A (10-10) slab of Mg6 Se1 Te5 [P-3m1] (3.6 Å film) was studied in PBEsol, where its ionization potential (IP) equals 4.5 eV. Within optB88-vdW, a (010) slab of C54 TiGe2 (8.5 Å film) is found to have a near-Fermi-level density of states (DOS, window half-width ≈ 0.2 eV) of 0.537 states/eV per atom. Within r²SCAN, a (110) slab of rock-salt TaC [Fm-3m] (14.1 Å film) is found to have a surface energy per unit area of 3.4 J/m². When TaC (phase not stated) is measured, the mean surface energy is 1.29 J/m² (1373 K). Within PBE+rVV10L, Lu1 O4 Ta1 [P2/c] is found to have a calculated band-gap energy of 4.4 eV.